Simulation summary

Crystal; System; Functional; Remark; Result
amorphous In-Ga-O with In:Ga = 1:2; O atom (bonded to 3 Ga at 1.84 to 1.90 Å), melt-quench model no. 4, without defects; r²SCAN; "such values missed their lab check; a learned potential made the glass"; "¹⁷O NMR quadrupolar coupling parameter C_Q 5.12 MHz; η (EFG) 0.60"
amorphous mixed oxide of indium, gallium and zinc in the atomic proportions 1:4:1; "O atom (bonded to 2 Ga and 1 Zn; 3.61 Å from the defect) at interstitial H (charge -1; as H on metal; nearest metals Ga at 1.6 Å, Ga at 2.1 Å, In at 3.1 Å, Ga at 3.3 Å and Ga at 3.4 Å)"; r²SCAN; "such values missed their lab check; a learned potential made the glass; usually not the lowest form at this charge; includes a lasting rearrangement of the glass"; "¹⁷O NMR quadrupolar coupling parameter C_Q 5.62 MHz; η (EFG) 0.32"
a-InGaZnO4 (low density, 5.24 g/cc); "O atom (bonded to 2 In and 2 Zn; 2.73 Å from the defect) at an O vacancy holding one H (charge -1; as H on metal; the missing O was bonded to 1 In, 1 Ga and 1 Zn; nearest metals Ga at 1.5 Å, Zn at 1.7 Å, In at 2.3 Å, Zn at 3.0 Å and Zn at 3.3 Å)"; r²SCAN; "such values missed their lab check; a learned potential made the glass; it may ionize in a larger cell; metals trap two of the electrons, and in HSE06 such forms are almost never as stable as charge +1; the sign means little, as η is near 1"; "¹⁷O NMR quadrupolar coupling parameter C_Q -2.04 MHz; η (EFG) 0.94"
amorphous In-Ga oxide (In:Ga = 1:1); "O atom (bonded to 2 In and 1 Ga; 3.91 Å from the defect) at interstitial H (charge +1; as a hydroxyl; nearest metals Ga at 2.4 Å, Ga at 2.7 Å, In at 2.8 Å, In at 2.8 Å and In at 2.8 Å)"; r²SCAN; "such values missed their lab check; a learned potential made the glass"; "¹⁷O NMR quadrupolar coupling parameter C_Q 4.56 MHz; η (EFG) 0.59"
amorphous Ga-Zn-O with Ga:Zn = 1:2; "O atom (bonded to 1 Ga and 3 Zn; 3.04 Å from the defect) at an O vacancy holding one H (charge -1; as H on metal; the missing O was bonded to 1 Ga and 3 Zn; nearest metals Ga at 1.8 Å, Zn at 2.1 Å, Zn at 2.2 Å, Zn at 2.8 Å and Zn at 3.2 Å)"; LAK on r2SCAN geometries; "such values missed their lab check; a learned potential made the glass; metals trap two of the electrons, and in HSE06 such forms are almost never as stable as charge +1"; ¹⁷O NMR quadrupolar coupling parameter C_Q -1.89 MHz